Computed values

At the HSE06 level, tetragonal VCu₂ (I4/mmm) (remark: doubtful: it includes the strain energy of another functional's geometry) shows a formation energy of 0.15 eV per atom.

According to MACE-MPA-0 (machine-learned potential), orthorhombic SrSc₂S₃O (Cmc2₁) has a formation energy of -2.29 eV per atom.

According to SOGGA, rhombohedral RhPt₃Sb₈ (R3̄) has a formation energy of -0.49 eV per atom.

According to PBEsol, monoclinic Al₆As₅P (Cm) has a formation energy of -0.46 eV per atom.

According to rVV10, a sheet of 1T-PdSe2 (P-3m1) (1 layer) has a formation energy of -0.10 eV per atom.

At the vdW-DF-cx level, tetragonal Ti₂WSi₂ (P4/mbm) (remark: doubtful: it includes the strain energy of another functional's geometry) shows a formation energy of -0.72 eV per atom.

According to OFR2, hexagonal BaAuSn (P6₃/mmc) (remark: doubtful: it includes the strain energy of another functional's geometry) has a formation energy of -0.73 eV per atom.

According to r2SCAN, BaAl2Po4 (I422) has a formation energy of -0.81 eV per atom.

At the r2SCAN level, orthorhombic Si₃Ge₂C (Cmc2₁) shows a formation energy of 0.08 eV per atom.

At the HSE06 level, orthorhombic YRh₂Bi₂ (Pmmn) (remark: doubtful: it includes the strain energy of another functional's geometry) shows a formation energy of -0.68 eV per atom.

According to LDA, rhombohedral SnSi₆C₇ (R3) has a formation energy of -0.09 eV per atom.

At the r2SCAN level, MgSc2SnSi (Pmc21) shows a formation energy of -0.61 eV per atom.

At the mBEEF level, trigonal BaMgO₂ (P3₁21) shows a formation energy of -2.87 eV per atom.

At the r2SCAN level, orthorhombic Y₃Au₂Zn₃ (Cmcm) shows a formation energy of -0.65 eV per atom.

According to MACE-MPA-0 (machine-learned potential), tetragonal Fe₆Co₂N (I4/mmm) has a formation energy of -0.01 eV per atom.

At the optB88-vdW level, hexagonal CaMg₆Zn₆ (P6/mmm) (remark: doubtful: it includes the strain energy of another functional's geometry) shows a formation energy of -0.16 eV per atom.

According to BEEF-vdW, rhombohedral Ir₃NiB₃ (R3̄) has a formation energy of -0.17 eV per atom.

At the r2SCAN+rVV10 level, monoclinic Sn₂TiTe₅Se (Cm) (remark: doubtful: it includes the strain energy of another functional's geometry) shows a formation energy of -0.37 eV per atom.

According to PBEsol, rhombohedral Ga₅N₂PAs₂ (R3m) has a formation energy of -0.15 eV per atom.

At the PBEsol level, ZrW4Mo5 (P4/mmm) shows a formation energy of -0.03 eV per atom.

According to r2SCAN, Rb2AgBr3Cl (Amm2) has a formation energy of -1.43 eV per atom.

According to HSE06, tetragonal Sc₂Ag₃ (I4/mmm) (remark: doubtful: it includes the strain energy of another functional's geometry) has a formation energy of -0.27 eV per atom.

According to r2SCAN, monoclinic NiPd₃Au₃Al (C2/c) has a formation energy of -0.29 eV per atom.

According to PBEsol, orthorhombic Ag₃Au₅Ga₆ (Amm2) has a formation energy of -0.06 eV per atom.

At the MACE-MPA-0+D3(BJ) (machine-learned potential) level, a sheet of InGaSe2 (C2/m) (1 layer) shows a formation energy of -0.48 eV per atom.

According to PET-OMat-S (machine-learned potential), tetragonal CaPd₂In₇ (I4/mmm) has a formation energy of -0.39 eV per atom.

At the r2SCAN+rVV10 level, monoclinic Ba₄SbI₅ (C2/m) (remark: doubtful: it includes the strain energy of another functional's geometry) shows a formation energy of -2.07 eV per atom.

According to r2SCAN, Cu4Si (I4/m) has a formation energy of -0.05 eV per atom.

At the HSE06 level, monoclinic ordered CuInSe₀.₅S₁.₅ (C2) shows a formation energy of -0.63 eV per atom.

According to rMS-RPBEl, orthorhombic Rb₂GeClBr₃ (Immm) (remark: doubtful: it includes the strain energy of another functional's geometry) has a formation energy of -1.30 eV per atom.

According to SCAN, Al5Ga3Sb4As4 (Cm) (remark: doubtful: it includes the strain energy of another functional's geometry) has a formation energy of -0.15 eV per atom.

Experimentally, Cs2WBr6 (Fm-3m) has a formation enthalpy of -1.304 eV/atom (single crystal, 298 K). According to AM05, cubic Cs₂WBr₆ (Fm3̄m) has a formation energy of -1.29 eV per atom.